Formula; Symmetry; Method; Density of states within about 0.2 eV of the Fermi level [states/eV per atom]
AlSc4SeS2; No. 10; r²SCAN+rVV10; 0.409